Calculated properties

PBEsol gives Ge3Si11C2 (P1) (remark: doubtful: it relaxed to a cell whose proportions differ from the given one's by over 8%) a DOS near EF (about ±0.4 eV) of 0.129 states/eV per atom.

AM05 gives a Zr_La center (15-fold site) in intermetallic LaPtSn2 (P21/m) (1/8 substitution) a DOS near EF (about ±0.4 eV) of 0.390 states/eV per atom.

mBEEF gives the tantalum sulfide Ta2S (P4/nmm) a DOS near EF (about ±0.4 eV) of 0.474 states/eV per atom.

r2SCAN gives a neutral V_Ho center in holmium copper silicide HoCu2Si2 (I4/mmm) (25-site supercell) a DOS near EF (about ±0.4 eV) of 0.444 states/eV per atom, a spin polarization near the Fermi level of -38.54 %, a total magnetic moment per cell of 15.51 Bohr magnetons and a maximum site-projected spin moment of 3.844 Bohr magnetons.

r2SCAN gives a neutral C_i center in lanthanum yttrium antimonide La2YSb2 (P4/mbm) (30-site supercell) a DOS near EF (about ±0.4 eV) of 0.694 states/eV per atom.

HSE06 predicts that the titanium vanadium aluminum carbide Ti4VAl2C3 (R3m) has a DOS near EF (about ±0.4 eV) of 0.297 states/eV per atom.

r2SCAN+rVV10 gives Hf6TiC5N2 (Cm) (remark: doubtful: the average over energy may be far from the value at the Fermi level itself, and can even change the other way) a DOS near EF (about ±0.4 eV) of 0.181 states/eV per atom.

HSE06 predicts that BaMg5Al2 (Immm) has a DOS near EF (about ±0.4 eV) of 0.356 states/eV per atom.

r2SCAN gives Ba2CuGa3Al4 (P-4m2) a DOS near EF (about ±0.4 eV) of 0.337 states/eV per atom.

rVV10 gives a neutral V_Mo center (site 1 of 2) in titanium molybdenum selenide TiMo2Se6 (P3m1) (36-site supercell) a DOS near EF (about ±0.4 eV) of 0.475 states/eV per atom.

r2SCAN gives a neutral V_In center in intermetallic Ti5In (P-62m) (36-site supercell) a DOS near EF (about ±0.4 eV) of 1.106 states/eV per atom.

HSE06 gives a neutral Mg vacancy (site 1 of 5) in Mg13Co (C2/m) (28-atom cell) a DOS near EF (about ±0.4 eV) of 0.343 states/eV per atom.

PBEsol gives a neutral Ca-on-Ga antisite (4-fold site) in Ca2Ir4Ga3Sn (P-4m2) (30-atom cell) a DOS near EF (about ±0.4 eV) of 0.411 states/eV per atom.

r2SCAN gives a neutral V_Ta center in intermetallic TaRuPtPd (Pmmm) (32-site supercell) a DOS near EF (about ±0.4 eV) of 0.770 states/eV per atom.

r2SCAN-L gives a Pd_Cu center in intermetallic RuIrCuAl (P4mm) (1/8 substitution) a DOS near EF (about ±0.4 eV) of 0.717 states/eV per atom.

PBEsol predicts that a neutral Mg_Al center (8-fold site) in intermetallic SrMgInAl2 (Imm2) (25-site supercell) has a DOS near EF (about ±0.4 eV) of 0.318 states/eV per atom.

HSE06 gives PbTe2 (I4/mcm) a DOS near EF (about ±0.4 eV) of 0.064 states/eV per atom.

HSE06 predicts that the hafnium zirconium carbide Hf4Zr3C7 (Cm) has a DOS near EF (about ±0.4 eV) of 0.106 states/eV per atom.

HSE06 predicts that a neutral Zr_Hf center in hafnium zirconium nitride HfZr5N6 (P-6m2) (48-site supercell) has a DOS near EF (about ±0.4 eV) of 0.196 states/eV per atom.

PBEsol gives the vanadium palladium antimonide VPd6Sb (P4/mmm) a DOS near EF (about ±0.4 eV) of 0.810 states/eV per atom, a spin polarization near the Fermi level of 42.66 % and a maximum site-projected spin moment of 1.283 Bohr magnetons.

HSE12s predicts that a neutral Sn_Zn center in intermetallic BaCaZn2Sn2 (P-3m1) (24-site supercell) has a DOS near EF (about ±0.4 eV) of 0.179 states/eV per atom.

PBEsol predicts that a neutral V_Hf center in intermetallic Mg5HfAg4 (P4/mmm) (40-site supercell) has a DOS near EF (about ±0.4 eV) of 0.440 states/eV per atom.

BLYP gives the tantalum aluminum silicide Ta5AlSi2 (Fmmm) a DOS near EF (about ±0.4 eV) of 0.307 states/eV per atom.

HSE06 predicts that intermetallic Hf2Pd3In (P-3m1) has a DOS near EF (about ±0.4 eV) of 0.466 states/eV per atom.

r2SCAN+rVV10 gives WV3SeTe7 (R3m) a DOS near EF (about ±0.4 eV) of 0.274 states/eV per atom, a spin polarization near the Fermi level of 32.26 % and a maximum site-projected spin moment of 1.256 Bohr magnetons.

N12 predicts that Sb substituting for Si in Pt3Si (Pnma) (1 in 8) has a DOS near EF (about ±0.4 eV) of 0.343 states/eV per atom.

SCAN+rVV10 predicts that Fe2PtPdGaSi (P4mm) has a DOS near EF (about ±0.4 eV) of 0.541 states/eV per atom, a spin polarization near the Fermi level of -59.26 % and a maximum site-projected spin moment of 2.570 Bohr magnetons.

r2SCAN+SOC gives a neutral V_Zr center in HfZrCS (R3m) (28-site supercell) a DOS near EF (about ±0.4 eV) of 0.253 states/eV per atom.

r2SCAN gives a Na_Cu center in copper germanium sulfide (Cu2GeS3) (Imm2) (dopant: Na, 25%) a DOS near EF (about ±0.4 eV) of 0.108 states/eV per atom.

r2SCAN gives Pu4S3OF4 (I-42m) (remark: doubtful) a DOS near EF (about ±0.4 eV) of 0.679 states/eV per atom and a spin polarization near the Fermi level of 100 %.

r2SCAN+SOC gives a neutral V_Ge center in Zr3GeN2 (P63/mmc) (36-site supercell) a DOS near EF (about ±0.4 eV) of 0.376 states/eV per atom.

r2SCAN predicts that NbWGe2Si2 (P4mm) has a DOS near EF (about ±0.4 eV) of 0.248 states/eV per atom.